Calculated properties

When the gas-phase dissociative electron attachment e⁻ + SiMeI → SiMe + I⁻ is calculated with CCSD(T)//ωB97X-D3(BJ) (remark: not checked against measurements), the thermochemical threshold at 0 K is 0.07 eV.
We ran r²SCAN+rVV10 on the reaction Si(nBu)(OH)3 → C4H11O3Si* + H* (by O-H scission; Si(nBu)(OH)3 = butyltrihydroxysilane) on bare W(110) (1.13 nm² cell) (remark: this method missed its lab check on barriers; the adsorbed molecule has a nearly broken bond) and found that its barrier height measured from the adsorbed state is 0.63 eV.
When a C atom (in C9H17HfN2O3; bonded to H, 2 C and Hf; one of 5 alike) of the adsorbed product of the step O-Hf(C5H5)(NMe2)2* + O3 → O-Hf(C5H5)(NMe2)(NMeCH2-OOOH)* (earlier: HfCp(NMe2)3 binds at O-H and loses NMe2 as HNMe2) on surface-hydroxylated m-HfO2(-111) (2.3 OH_t and 2.3 OH_br per nm²) (coverage 0.76 per nm²) is calculated with r²SCAN ΔSCF on r²SCAN+rVV10 geometries (remark: not checked against measurements; the product may have lower forms), the C 1s ΔBE relative to C bound to H, 2 C and Hf in gaseous CpHf[N(CH3)2]3 is -0.22 eV, the initial-state part of the C 1s shift (relative to C bonded to H, 2 C and Hf in gaseous HfCp(NMe2)3) is 0.63 eV and the final-state (screening) part of the C 1s shift (relative to C bonded to H, 2 C and Hf in gaseous HfCp(NMe2)3) is -0.85 eV.
We ran HISS on a near-interfacial C_i defect in the SiO2-on-4H-SiC(11-20) structure (0.9 Å into the amorphous SiO2 from interface 1, bonded to 1 C + 2 Si at charge +2, bonded to 1 C + 2 Si at charge -2, Fermi level at the VBM of 4H-SiC, against graphite) (remark: one site in one model; includes a wider rearrangement of the stack; the defect moves or rebonds away from this site; not converged with the cell's size; not checked against measurements) and found that its E_f (q = -2) is 10.54 eV.